Computed values

With GGA-PBEsol, we obtain for CsRbAg₆Se₄ (space group #8) a mixing energy relative to CsAg₃Se₂ and RbAg₃Se₂ in the C2/m structure of 1.619 meV atom⁻¹.